According to DFT (LDA), lead replacing tantalum (Pb(Ta)) (site 2 of 2) in ordered Ta0.6Nb0.4 [C2/m, #12] (site fraction 1/15) has an a-axis length of 10.29 Å, a cell length b of 3.258 Å, a cell parameter along the c axis of 7.274 Å, an average of the 8 shortest interatomic distances from the doping site of 2.926 Å and a change in cell volume per atom of 1.169 %.
According to PBE+D3(BJ), In substituting for Sn (site 2 of 3) in Ge2Sn3SiN8 [Pm] (1 in 6) (remark: doubtful: the moment doesn't fit the electron count, so bands are partly filled on this k-mesh) has a net spin magnetic moment per cell of 0.892 μ_B and a maximum local spin moment of 0.088 μ_B.
According to RPBE, L10 PdNi(1 1 0) surface (9.4 Å thick film) has an electron work function of 4.76 eV.
In the lab, CuInSe2 (chalcopyrite, I-42d) shows a bulk modulus of 53.6 GPa. According to PET-MAD-S 1.6 (machine-learned potential), CuInSe2 [P3m1, #156] has a bulk modulus of 55 GPa.